At the DFT (PBEsol) level, Au substituting for Ru in YRu2Ga2B (P4/mmm) (1 in 8) shows a DOS near EF (about ±0.4 eV) of 0.407 states/eV per atom. According to DFT (r2SCAN), orthorhombic Sc4IrAl3 (Pmmm, #47) has a DOS near EF (about ±0.4 eV) of 0.379 states/eV per atom. At the DFT (PBEsol) level, silver replacing rhodium in L12 TiRh3 (substitution level 1/24) shows a DOS near EF (about ±0.4 eV) of 0.862 states/eV per atom. At the r²SCAN+rVV10 level, a neutral germanium-on-molybdenum antisite defect in tetragonal MoGeO4 (I41md, #109) (24 atoms per supercell) shows a DOS near EF (about ±0.4 eV) of 0.151 states/eV per atom, a spin polarisation near the Fermi level of 97.03 %, a total spin magnetic moment of the cell of 6 μB and a highest spin moment of any atom of 1.346 μB. At the DFT (r2SCAN) level, indium replacing zinc in hexagonal SrPtZn (P63/mmc, #194) (substitution level 1/8) (remark: doubtful) shows a DOS near EF (about ±0.4 eV) of 0.357 states/eV per atom. According to hybrid DFT (HSE06), the neutral lanthanum vacancy (next to 4 As, 4 Ge and 8 Pd) in tetragonal La2Pd4Ge3As (P4mm, #99) (30 atoms per supercell) has a DOS near EF (about ±0.4 eV) of 0.420 states/eV per atom. According to DFT (PBEsol), HfAgCu (P4/mmm) has a DOS near EF (about ±0.4 eV) of 0.474 states/eV per atom. At the DFT (r2SCAN) level, monoclinic Ta6WMo5 (C2/m, #12) shows a DOS near EF (about ±0.4 eV) of 0.756 states/eV per atom.